First-principles data

- clean Ru(0001) surface, reaction Ru(tmm)(CO)3 → C7H5O3Ru* + H* (by C-H scission; Ru(tmm)(CO)3 = tricarbonyl(trimethylenemethane)ruthenium) at a full inhibitor layer of octylphosphonic acid (bound by OctPO3H2 → PC8H18O3* + ½ H2; 5.7 per nm²), 1.57 nm² supercell, gas pressure 10 Pa: transition-state theory on rev-vdW-DF2//r2SCAN+rVV10 (remark: not checked against measurements; an inhibitor lifts off the surface, over an unknown barrier; from a constrained structure, not a true saddle; includes a rearrangement of the surface; the final products' energy is unknown; the inhibitors move aside, over an unknown barrier; with estimated vibrations) base-10 logarithm of the per-site net rate in s⁻¹ at 150 °C, assuming no competing reactions -100.3, base-10 logarithm of the per-site net rate in s⁻¹ at 250 °C, assuming no competing reactions -81.4, base-10 logarithm of the per-site net rate in s⁻¹ at 350 °C, assuming no competing reactions -68.5
- clean Mo(110) surface, reaction MoF6 → MoF5* + F* at a full inhibitor layer of pyridine (bound by pyridine → C5H4N* + ½ H2; 4.6 per nm²), 1.54 nm² supercell, gas pressure 10 Pa: transition-state theory on optB88-vdW//r2SCAN+rVV10 (remark: not checked against measurements; each molecule is taken to wait as the bound ion; from a constrained structure, not a true saddle; the adsorbed precursor is ionized, so this holds only at about one per cell; the product can fall back, so it assumes a further step that takes 1 s; the top may be a constrained point on the way into the layer; with estimated vibrations) base-10 logarithm of the per-site net rate in s⁻¹ at 250 °C, assuming no competing reactions -12.3, base-10 logarithm of the per-site net rate in s⁻¹ at 400 °C, assuming no competing reactions -9.8, base-10 logarithm of the per-site net rate in s⁻¹ at 550 °C, assuming no competing reactions -8.2